With GGA-PBE, we obtain for the (001) surface of alpha-cristobalite-like CO2 (9.9 Å thick) a surface energy γ of -0.73 J m-2.